DFT (PBEsol) predicts that rhombohedral Rb3Ag3As2 (R-3m) has a formation energy of -0.32 eV per atom.

LAK predicts that ScYAl2O6 (P-3m1) has a mean atomic volume of 11.2 Å³/atom.

HSE06 hybrid DFT gives orthorhombic WRh (Amm2) (in the unit cell of CrRh) a N(E) within ~0.4 eV of EF of 0.574 states/eV per atom.

DFT (PBEsol) predicts that monoclinic Si3GeC6 (Cm) (ε_[100] = -1.2%, uniaxial) has a median optical excitation energy of 6.777 eV, a strain energy of 2.480 meV per atom and a σ (uniaxial, tension positive) of -6.697 GPa.

r2SCAN meta-GGA gives tetragonal LaMnNP (P4/nmm) (remark: doubtful) a lowest zone-centre optic mode frequency (negative when imaginary) of 112.0 cm⁻¹.

HSE06+BSE predicts that trigonal NaLiSnF6 (P312) has an Eb^exc of the direct-exciton ground state of 2.675 eV, an energy of the lowest optically active exciton of 5.425 eV and a RI at 589 nm (incl. excitons) of 1.508.

r2SCAN+rVV10 predicts that W2Mo2Se3Te5 (Cm) has a hole conductivity effective mass (directional harmonic mean) of 1.191 m_e.

r2SCAN meta-GGA gives trigonal NaCoRhF6 (P312) an energy at which optical absorption first reaches 10 per micrometre of 5.818 eV, a R(589 nm) of 5.748 %, a real part of the complex refractive index at 589 nm of 1.615, a 589 nm extinction coefficient of 0.124, a real part of the complex refractive index at 193 nm of 2.424 and a 193 nm extinction coefficient of 0.918.

HISS predicts that Co2Ru2GeSi (P4mm) (on the lattice of Co2Ni2GeSi) has a theoretical VBM–CBM gap of 0.00 eV.

r2SCAN meta-GGA gives rhombohedral Cr5Al2C3 (R-3m) an a of 2.912 Å, a c of 45.50 Å, a density of 5.218 g/cm3 and an average nearest-neighbor distance ⟨dNN⟩ of 2.136 Å.

r2SCAN meta-GGA gives Ti2Au2AlTl (P-4m2) a formation energy of -0.32 eV per atom.

SCAN gives hexagonal SiSn (P6_3/mmc) a N(E) within ~0.2 eV of EF of 0.480 states/eV per atom and an average vF of 11.05 10⁵ m/s.